First-principles data

Q: What does rev-vdW-DF2 give for CH3 adsorbed on Rh(111) precovered with 1.9 (EtCp) per nm² (1.57 nm² cell)?
A: The shortest C–Rh bond length between adsorbate and surface is 2.09 angstrom and the intramolecular C–H bond length of the adsorbed species is 1.10 angstrom.